Computed values

## RhAl3 (P6_3/mmc), (0001) surface, 3.9 Å film
GGA-PBEsol results
electron work function: 3.44 eV

## SrAg2Al2 (Cmme), Cd substituting for Al (4-fold site), 1 in 12
GGA-PBEsol results
electronic DOS in a window of about ±0.4 eV centered on the Fermi energy: 0.504 states/eV per atom

## Ir4Ni5 (I4/mmm), (110) surface, 11.0 Å film
r2SCAN+rVV10 results
electronic DOS in a window of about ±0.2 eV centered on the Fermi energy: 1.541 states/eV per atom

## V8Au (I4/mmm), (110) surface, 6.3 Å film
r2SCAN+SOC results
remark: doubtful: it includes the strain energy of another functional's geometry
surface formation energy: 3.26 J/m2

## LaAg2Zn2, (100) film, about 8 Å thick (on the ordered crystal's own axes), with Au for the outermost Ag
HISS results
calculated bandgap energy: 0.00 eV

## MnCoTe2 (P-4m2), nanosheet, 1 layer
r2SCAN+rVV10 results
remark: doubtful
DOS spin polarization near E_F: 22.50 %

## VCrFeSi (F-43m), (110) surface, 6.0 Å film
GGA-PBEsol results
average nearest-neighbor distance ⟨d_NN⟩: 2.378 angstrom
separation of the film's two opposite outermost atomic planes: 4.178 angstrom
shortest nearest-neighbor distance: 2.338 angstrom

## La2Pt3InGa4 (P-4m2), neutral Pt self-interstitial, 30-atom cell
r2SCAN+SOC results
electronic DOS in a window of about ±0.4 eV centered on the Fermi energy: 0.470 states/eV per atom